Simulation summary

Crystal & Symmetry & System & Method & Remark & Magnetic moment [μB/atom] \\
\hline
K2NiF4-type Sr$_2$VO$_4$ & - & -0.75% biaxial strain in the (110) plane & DFT-r2SCAN & - & 0.14 \\
Li$_4$Co$_3$OF$_8$ & Cm, monoclinic & +2% biaxial strain in the (100) plane & DFT-PBEsol & - & 0.56 \\
KEuHfNbO6 & F-43m & - & DFT-HSE06 & - & 0.70 \\
rhenium nickel silicide ReNi$_2$Si & Fm$\bar{3}$m, cubic & - & DFT-PBEsol & doubtful & 0.09 \\